{"compound": "Cs4AuI3", "space_group": "Im-3m", "method": "r2SCAN+rVV10", "density [g/cm³]": 5.13, "energy above competing phases [meV/atom]": 17, "cohesive energy [eV/atom]": 2.81}
{"compound": "Ba3Cu3AuSi2", "space_group": "P-62m", "method": "DFT-r2SCAN", "density [g/cm³]": 6.13, "energy above competing phases [meV/atom]": 56, "cohesive energy [eV/atom]": 3.77, "states at Fermi level [per eV per atom]": 0.32}
{"compound": "Cr2Ti2O7", "space_group": "P-1", "method": "r2SCAN+U", "density [g/cm³]": 4.60, "energy above competing phases [meV/atom]": 13}
{"compound": "Zn3MoN4", "space_group": "Pbca", "method": "DFT-r2SCAN", "density [g/cm³]": 5.88, "energy above competing phases [meV/atom]": 25, "cohesive energy [eV/atom]": 3.98}
{"compound": "HgZn2Si3As6", "space_group": "C2", "method": "DFT-r2SCAN", "density [g/cm³]": 5.37, "energy above competing phases [meV/atom]": 19, "cohesive energy [eV/atom]": 3.08}
{"compound": "B2O3", "space_group": "P6_3/mcm", "method": "DFT-r2SCAN", "density [g/cm³]": 1.98, "cohesive energy [eV/atom]": 6.67, "lab value": "B2O3 (amorphous): density 1.84 g/cm³ (glass, relative density); B2O3 (phase not stated): cohesive energy 6.467 eV per atom (heats of formation)"}
{"compound": "anatase TiO2", "method": "DFT-r2SCAN", "density [g/cm³]": 3.88, "energy above competing phases [meV/atom]": -151, "cohesive energy [eV/atom]": 6.78, "lab value": "density 3.84 g/cm³ (anatase, specific gravity), cohesive energy 6.5625 eV per atom (anatase, 0 K)"}
{"compound": "GeTe2", "space_group": "P2_1/c", "method": "r2SCAN+D4", "density [g/cm³]": 5.26, "energy above competing phases [meV/atom]": 18}
{"compound": "PbLaS", "space_group": "Pmmn", "method": "r2SCAN+rVV10", "density [g/cm³]": 7.52, "energy above competing phases [meV/atom]": 60, "cohesive energy [eV/atom]": 5.07, "states at Fermi level [per eV per atom]": 0.23}
{"compound": "Bi10MnTe7", "space_group": "C2/m", "method": "r2SCAN+rVV10", "density [g/cm³]": 8.27, "energy above competing phases [meV/atom]": 28, "cohesive energy [eV/atom]": 2.77, "states at Fermi level [per eV per atom]": 0.03}
{"compound": "Ga2Ge2AsTe", "space_group": "R3m", "method": "r2SCAN+rVV10", "density [g/cm³]": 5.38, "energy above competing phases [meV/atom]": 14, "cohesive energy [eV/atom]": 3.56}
{"compound": "Mg12Zn3RhTe16", "space_group": "I-43m", "method": "r2SCAN+rVV10", "density [g/cm³]": 4.26, "energy above competing phases [meV/atom]": 80, "cohesive energy [eV/atom]": 3.09}
{"compound": "Zr3Hg2CN", "space_group": "R3m", "method": "DFT-r2SCAN", "density [g/cm³]": 9.89, "energy above competing phases [meV/atom]": 23, "cohesive energy [eV/atom]": 5.31, "states at Fermi level [per eV per atom]": 0.35}
{"compound": "SrY3Sc4S8", "space_group": "P2/m", "method": "DFT-r2SCAN", "density [g/cm³]": 4.11, "energy above competing phases [meV/atom]": 50, "cohesive energy [eV/atom]": 5.54, "states at Fermi level [per eV per atom]": 0.48}
{"compound": "La5Ge3", "space_group": "C2/m", "method": "DFT-r2SCAN", "density [g/cm³]": 6.21, "cohesive energy [eV/atom]": 4.73, "states at Fermi level [per eV per atom]": 0.891}
{"compound": "SrZr2CN2", "space_group": "P-3m1", "method": "DFT-r2SCAN", "density [g/cm³]": 6.10, "energy above competing phases [meV/atom]": 28, "cohesive energy [eV/atom]": 6.42, "states at Fermi level [per eV per atom]": 0.07}
{"compound": "Mn3Fe2Ge2Si", "space_group": "Cm", "method": "DFT-r2SCAN", "density [g/cm³]": 6.84, "energy above competing phases [meV/atom]": 121, "cohesive energy [eV/atom]": 4.04, "states at Fermi level [per eV per atom]": 0.49}
{"compound": "RbBa2O(PO4)", "space_group": "I4/mcm", "method": "DFT-r2SCAN", "density [g/cm³]": 5.08, "energy above competing phases [meV/atom]": 51, "cohesive energy [eV/atom]": 5.30}
{"compound": "Nb3C2HS", "space_group": "P-3m1", "method": "DFT-r2SCAN", "density [g/cm³]": 6.46, "energy above competing phases [meV/atom]": 75, "cohesive energy [eV/atom]": 6.39, "states at Fermi level [per eV per atom]": 0.51}
{"compound": "In2W2O7", "space_group": "P2_1/c", "method": "r2SCAN+U+rVV10", "density [g/cm³]": 7.17, "energy above competing phases [meV/atom]": 158}
{"compound": "MoAs23Te24Se24", "space_group": "P1", "method": "r2SCAN+rVV10", "density [g/cm³]": 5.45, "energy above competing phases [meV/atom]": 61, "cohesive energy [eV/atom]": 2.84, "states at Fermi level [per eV per atom]": 0.00}
{"compound": "Tm16BiTe26", "space_group": "C2/m", "method": "r2SCAN+rVV10", "density [g/cm³]": 7.18, "energy above competing phases [meV/atom]": 29, "states at Fermi level [per eV per atom]": 0.19}
{"compound": "Ba3AuO4", "space_group": "Pmma", "method": "DFT-r2SCAN", "density [g/cm³]": 7.27, "energy above competing phases [meV/atom]": 20, "cohesive energy [eV/atom]": 4.84}
{"compound": "Pr5InAs4", "space_group": "Cmcm", "method": "r2SCAN+rVV10", "density [g/cm³]": 6.48, "energy above competing phases [meV/atom]": 12, "states at Fermi level [per eV per atom]": 0.23}